harmonic transition-state theory on RPBE//rev-vdW-DF2 predicts that the decomposition of CH₃N* into CH₃* and N* over Hf/N-terminated HfN(100) (remark: the program warned about an electronic state) has a log10 of the rate constant of the forward reaction in s⁻¹ at 200 °C of -13.2, a log10 of the rate constant of the forward reaction in s⁻¹ at 300 °C of -8.8, a log10 of the rate constant of the forward reaction in s⁻¹ at 400 °C of -5.7 and a log10 of the reverse rate coefficient in s⁻¹ per surface site at 300 °C, for unit coverages of the reacting species of -4.0.

r²SCAN predicts that SrCu2Si2 (I4/mmm) (remark: not checked against measurements) has an open-sheet share of the Fermi surface area of 89 % and a closed hole pocket share of the Fermi surface area of 11 %.

r²SCAN+rVV10 gives BuOH adsorbed on hydroxylated monoclinic ZrO2(-111), with 4.5 bridging OH per nm² (adsorbed without dissociation, 0.75/nm²) (remark: a bond of the surface opens) a shortest adsorbate–surface O–Zr distance of 2.23 Å, a shortest hydrogen-to-acceptor distance, O-H···O, with the H from the adsorbate of 1.45 Å and a largest adsorption-induced change in O-H bond length of 0.098 Å.

HSE06 gives interstitial oxygen near the interface between amorphous Al₂O₃ and the underlying amorphous InGaZnO₄ (3.9 Å into the amorphous InGaZnO4 from interface 1, bonded to 1 Ga + 2 O at charge +2, bonded to 1 Ga + 2 In at charge -2) (remark: one site in one model; its depth differs with its charge; this method missed its lab check; includes rebonding) a vertical transition level relative to the a-InGaZnO₄ valence band maximum, q = +1 → 0 of 3.19 eV, a relaxation energy after the vertical transition from charge +1 to 0 of 1.93 eV and a configuration-coordinate difference ΔQ between the +1 and 0 charge states of 21.5 amu^½ Å.

r²SCAN predicts that B_Si-Fᵢ in c-silicon (charge 0, C1 but nearly Cs symmetry, atom: the defect's F, with 2 Si as neighbours) has an Einstein frequency along the stiffest axis (all other atoms fixed) of 546 cm^-1, an Einstein-oscillator wavenumber ν̃_E for one atom vibrating along its second-stiffest axis in an otherwise rigid lattice of 117 cm^-1 and a lowest principal Einstein frequency of the atom with the rest of the lattice held fixed of 114 cm^-1.

HSE06 gives CrB-type PdZr (structure optimized with r2SCAN, axes chosen so that b > c > a) (remark: the lattice has imaginary phonons at 295 K in one or more functionals) an areal ballistic conductance for transport normal to the (001) plane of 0.340 ×10¹⁵ S/m², an areal ballistic conductance for transport normal to the (100) plane of 0.452 ×10¹⁵ S/m², an areal ballistic conductance for transport normal to the (010) plane of 0.391 ×10¹⁵ S/m², an areal ballistic conductance for transport normal to the (110) plane of 0.450 ×10¹⁵ S/m², an areal ballistic conductance for transport normal to the (101) plane of 0.441 ×10¹⁵ S/m² and an areal ballistic conductance for transport normal to the (011) plane of 0.350 ×10¹⁵ S/m².

DD-r²SCAN gives a Pt_Ge center in diamond-cubic germanium (net spin moment: 0 μB for charge 0, 1 μB for charge -1) (remark: the spin is unsure; the carrier changes its orbital on the way; from an extrapolated curve; such barriers missed their lab check, and real ones can be far lower) a classical barrier for electron capture at charge state 0 (configuration-coordinate diagram) of 0.24 eV.

r²SCAN+rVV10//PBE0-D3(BJ) predicts that the gas-phase reaction SiH2I2 → SiHI + HI (remark: not checked against measurements) has a heat of reaction, ΔH, at 298 K of 268.9 kJ/mol.

LC-ωPBE-D3(BJ)/SMD//B3LYP-D4 with no outer waters gives the aqueous equilibrium [Co(H2O)6]²⁺ + Cl⁻ ⇌ [CoCl(H2O)5]⁺ + H2O (remark: the same calculation in ωB97M-V/SMD missed its lab check; the method's mean absolute error on like measurements is 8.8 log units) a log10 of the stability constant at 25 °C of 8.0.

RPBE//rev-vdW-DF2 gives the reaction CN* → C* + N* on Mo(111) an activation barrier relative to the adsorbed reactant of 0.79 eV.

rev-vdW-DF2 on r²SCAN+rVV10 geometries predicts that one Ar atom in hydrogenated amorphous silicon nitride (SiN:H) with 20% H (modelled as Si44N62H26) (at one cell's bottleneck, in a ring of 6 Si and 6 N atoms, centred 1.03 Å from the nearest atom of the undisturbed glass, closest contact Ar to H 2.16 Å) (remark: not checked against measurements; the glass is a bond-switching model) has a permeation activation energy E_P (maximum along the most favorable pathway through the glass, measured from the free gas) of 4.07 eV and an energy barrier for diffusion along the easiest path through the glass (highest point minus lowest-energy site) of 4.38 eV.

r²SCAN+rVV10//rev-vdW-DF2 gives the surface step Ta(CH₃)₃Cl* + AlH(CH₃)₂Cl* → Ta(CH₃)₄Cl* + AlH(CH₃)Cl* on the aluminum-terminated (110) face of Al₃Ta (remark: this method puts whole depositions too far uphill) a reaction energy E_rxn, non-interacting separate adsorbates of 0.39 eV.

rev-vdW-DF2 gives SiClCH₃* dissociation into CH₃* and SiCl* on Co(0001) a transition-state C–Si bond length for the bond being broken of 2.29 Å, an absolute value of the transition-state imaginary frequency, frozen slab of 204 cm^-1, a net adsorbate charge at the transition state from Bader analysis of 0.14 e and a ZPVE correction to the forward barrier height of -0.04 eV.

rev-vdW-DF2//r²SCAN+rVV10 gives NH₃/graphene (freestanding) (adsorbed without dissociation, 0.77/nm²) an electronic adsorption energy ΔE_ads, exothermic negative of -0.13 eV.

scalar-relativistic r²SCAN gives an isolated pair of neutral Na and Ar atoms (lowest electronic state found, head-on collision, by centre-of-mass energy) (remark: not checked against measurements) a r_min(E = 1000 eV) of 0.3934 Å and a r_min(E = 3000 eV) of 0.2385 Å.

scalar-relativistic r²SCAN predicts that a two-atom system of uncharged V and Pd in free space (lowest unrestricted SCF solution located) has an expectation value of S² at a separation of 1.2 Å of 3.76, an expectation value of S² at a separation of 1.3 Å of 3.76, an expectation value of S² at a separation of 1.4 Å of 3.76, an expectation value of S² at a separation of 1.5 Å of 3.77, an expectation value of S² at a separation of 1.6 Å of 3.78 and an expectation value of S² at a separation of 1.8 Å of 3.90.

PBEsol ΔSCF on r²SCAN geometries predicts that a Cu_Hf center in baddeleyite-type hafnia (charge -3, atom: Hf with 7 O at 1.95 to 2.32 Å, 3.4 Å from the defect) (remark: such values missed their lab check, which had only other elements; the frozen core may make Hf's shifts 10 to 20% too large) has an E_B(Hf 4f) − E_B(Hf 4f, perfect crystal) of -0.98 eV.

PBE0-D3(BJ)/SMD//B3LYP-D4 with no outer waters gives the reaction [In(H₂O)₆]³⁺ + CHN₄⁻ ⇌ [In(CHN₄)(H₂O)₅]²⁺ + H₂O in aqueous solution (ligand, in any protonation state: tetrazolate) (remark: the same calculation in ωB97M-V/SMD missed its lab check; the method's mean absolute error on like measurements is 8.8 log units) a log10 of the stability constant at 25 °C of 9.7.

ωB97M-V//r²SCAN+rVV10 predicts that AlN(0001) with NH₂ on three of every four top Al atoms and NH₃ on the fourth, with adsorbed ClF₃ (coverage 1.00 per nm², reacted: split into F2Cl (unbound) and F (on H), 1 Cl-F bond opened) (remark: not checked against measurements; the slab has an unscreened polarization field; other products may be lower) has an adsorption energy with surface reaction, referenced to the gas-phase molecule (exothermic negative) of -3.60 eV.

PBEsol gives the band of the symmetric N-H stretch of NH2 bonded to Si (one mode per cell) at the reacting site before the step N-MoF5* + N2H4 → N-MoF4(NHNH2)* + HF (earlier: MoF6 binds at N-H and loses F as HF; one surface proton had also moved) on NH₂/NH-terminated β-Si₃N₄(0001) (6.0 NH₂ nm⁻², 6.0 NH nm⁻²) (computational cell 1.5 nm² in area) (remark: not checked against measurements; rough, from few k-points) a per-cell infrared absorption intensity summed over x and y in the surface plane of 140 km/mol.

r²SCAN + transition-state theory predicts that an O vacancy in amorphous In-Ga-Zn oxide (In:Ga:Zn = 3:2:1) (174-atom sample no. 7) (remark: a learned potential made the glass; not checked against measurements) has a log10 of the defect diffusion coefficient in cm²/s at 100 °C, with the Fermi level at the CBM and trapping at charge 0 of -15.9, a log10 of the defect diffusion coefficient in cm²/s at 200 °C, with the Fermi level at the CBM and trapping at charge 0 of -12.9, a log10 of the defect diffusion coefficient in cm²/s at 300 °C, with the Fermi level at the CBM and trapping at charge 0 of -10.9 and a log10 of the defect diffusion coefficient in cm²/s at 400 °C, with the Fermi level at the CBM and trapping at charge 0 of -9.6.

scalar-relativistic LDA predicts that an isolated pair of neutral O and Ar atoms (lowest electronic state found, relative to the separate atoms) (remark: not checked against measurements) has a pair interaction energy at an interatomic distance of 0.1 Å of 10667.2 eV, a pair interaction energy at an interatomic distance of 0.125 Å of 7490.9 eV, a pair interaction energy at an interatomic distance of 0.15 Å of 5532.4 eV, a pair interaction energy at an interatomic distance of 0.2 Å of 3283.6 eV, a pair interaction energy at an interatomic distance of 0.25 Å of 2073.0 eV and a pair interaction energy at an interatomic distance of 0.3 Å of 1372.6 eV.

r²SCAN predicts that interstitially incorporated K in amorphous Zr₂Al₂O₇ (q = +1, cell-to-cell mean) (remark: not checked against measurements; a learned potential made the glass; a lower path may be missing) has an activation barrier for moving 10 Å from the ground-state site of 3.76 eV.

DD-PBE0 on HSE06 geometries predicts that F_O-Mg_Si in low quartz (silica) (charge 0, spin 1/2, about C1 symmetry, nucleus: O with 2 Si at 1.60 to 1.63 Å, 2.54 Å from the atom with the most spin) (remark: HSE06, which gave the structure, may spread the hole too far) has a ¹⁷O Fermi contact term of -3.40 MHz, a ¹⁷O anisotropic HFCC A_aniso (A∥ = A_iso + 2A_aniso) of -6.96 MHz, a ¹⁷O quadrupole coupling constant of -5.31 MHz and a Voronoi atomic spin population ρ of 0.033 electrons.